According to DFT (PBEsol), a neutral missing N atom (V_N) in a sheet of PdN2O6 (periodic cell with 36 atoms) (remark: doubtful) has an ionization potential of 6.8 eV.

According to DFT-LDA, Nb substituting for Ag in AgGaTe2 (I-42d) (25% Nb) has a calculated gap between filled and empty levels of 0.000 eV.

According to r2SCAN meta-GGA, Mg2RhSi(11-20) surface (P6_3/mmc, No. 194) (slab thickness = 10.4 Å) has a mean distance to the nearest neighbour of 2.555 Å, a distance between the film's outermost nuclei of 8.625 Å and a shortest distance between two atoms of 2.254 Å.

According to HSE06 hybrid DFT, In3Ga9Al12Ge2As22 (Cm, No. 8) (dopants far apart) (remark: doubtful: the run may have ended in a false, metastable or unconverged electronic or spin state) has a calculated widest gap near the Fermi level of 1.189 eV and a calculated gap between filled and empty levels of 0.000 eV.

According to DFT-LDA, a neutral missing Mo atom (V_Mo) (next to 10 Mo and 4 Ta) in TaMo2 (P4/mmm, No. 123) (24-atom supercell, Ta-rich conditions) (remark: doubtful: it includes the strain energy of another functional's geometry) has a formation energy of 3.7 eV.

According to MACE-MPA-0 (machine-learned potential), a substitutional Bi impurity at the Sn site (Bi_Sn) in Pb2Sn2Se3Te (Pmmm, No. 47) (1 of 8 replaced) has a substitution energy of 0.3 eV.

According to DFT (PBEsol), Y5Bi4S(110) surface (I4/m, No. 87) (slab thickness = 20.4 Å) has a surface energy of 0.8 J/m2.

At the DFT (PBEsol) level, a neutral P self-interstitial (P_i) in InAl5P6 (C222, No. 21) (24-atom host supercell, chemical potentials taken from the elemental phases) shows a formation energy of 3.0 eV.

At the DFT (PBEsol) level, a neutral Mg vacancy (8-fold site) in Mg4Sc5Au (P4/mmm) (40-atom cell) shows a density of states within about 0.4 eV of the Fermi level of 1.124 states/eV per atom.

According to r2SCAN+rVV10, a substitutional Sn impurity at the Hg site (Sn_Hg) in cinnabar-type HgSe (1 of 12 replaced) has a lattice constant c of 9.955 Å, a mean distance from the doped site to its 2 nearest neighbours of 2.869 Å and a change in volume per atom of -0.538 %.

According to DFT (PBEsol), a substitutional P impurity at the S site (P_S) (site 2 of 3) in Mg6S5Se (C2/m, No. 12) (1 of 20 replaced) (remark: doubtful: the moment doesn't fit the electron count, so bands are partly filled on this k-mesh) has a net spin moment of the cell of 0.783 μB and a largest spin moment on one atom of 0.279 μB.

At the DFT (PBEsol) level, Hf2In5(100) surface (P4/mbm, No. 127) (slab thickness = 10.2 Å) shows a surface energy of 1.3 J/m2.

At the SevenNet-0 (machine-learned potential) level, Ag4Hg2Sn2SOTe6 (Cm) shows a shear modulus (Hill average) of 4.30 GPa, a Young's modulus (Hill average) of 12.00 GPa, a highest zone-centre vibration of the computed cell of 595.3 cm⁻¹, a Poisson's ratio (Hill average) of 0.396, a longitudinal speed of sound in a polycrystal of 1.997 km/s and a transverse speed of sound in a polycrystal of 0.830 km/s.

At the r2SCAN meta-GGA level, a substitutional N impurity at the O site (N_O) (site 4 of 4) in BaSr2Ti3O9 (P4/mmm, No. 123) (11.1% N substitution) (remark: doubtful: the cell's symmetry or starting geometry may have kept it from a lower structure) shows a mean distance from the doped site to its 2 nearest neighbours of 2.076 Å.

At the r2SCAN meta-GGA level, Pt3SSe3Te2(010) surface (Cm, No. 8) (slab thickness = 5.8 Å) (remark: doubtful: it includes the strain energy of another functional's geometry) shows a surface energy of 0.8 J/m2.

At the HSE06 hybrid DFT level, Ta8V8Fe5Co3 (P422, No. 89) shows a formation energy of 0.3 eV/atom.